First-principles data

## CaPtAl in P4/nmm, Na substituting for Ca, 1 in 8
r²SCAN results
lattice constant a: 4.229 Å
lattice constant c: 7.009 Å
mean distance from the doped site to its 9 nearest neighbours: 3.212 Å
change in volume per atom: -0.594 %

## Al12Cr (0 0 1) in Im-3, No. 204, 3.7 Å film
HSE results
calculated band gap: 0.00 eV

## half-Heusler BiPdYb
HSE03 results
density of states within about 0.2 eV of the Fermi level: 0.757 states/eV per atom
mean Fermi velocity: 4.360 10⁵ m/s

## CuH2O5Se in P-1, No. 2, oxygen-site sulfur (SO) (site 5 of 5), 1 in 20
SevenNet-l3i5 (machine-learned potential) results
substitution energy: 1.66 eV

## CrB-type BTa
DFT-LDA results
remark: doubtful
mean Fermi velocity: 6.025 10⁵ m/s

## Bi2HfMgPt2 (1 1 0) in I-42d, No. 122, 6.8 Å film
HSE results
work function: 4.22 eV

## Sr2Ca2SbBiO in I4mm
GGA-PBEsol results
hole mass (harmonic mean over directions): 0.223 m_e
shear modulus (Hill average): 32.18 GPa
Young's modulus (Hill average): 78.59 GPa
elastic constant C11: 94.57 GPa
elastic constant C12: 30.75 GPa

## Ta2Ru3Al in P4/mmm
GGA-PBEsol results
remark: without LO-TO splitting
highest zone-center phonon: 348 cm⁻¹

## 2Ha-Se2Ta, tantalum-site iron (FeTa), 1 in 8
rVV10 results
substitution energy: 1.36 eV

## GeRu4SnZn2 in P4/mmm, No. 123
rev-vdW-DF2 results
density of states within about 0.4 eV of the Fermi level: 0.907 states/eV per atom

## Cd2MgO4Zn in Cmmm, No. 65
MACE-MPA-0 (machine-learned potential) results
remark: doubtful: the cell and its end members may not have kept one structure
energy of mixing from Cd3ZnO4 and Mg3ZnO4 in the Cmmm structure: 82.61 meV/atom

## Ag3NaSSe3Zr in R3m, No. 160
r²SCAN results
electron effective mass: 0.31 electron masses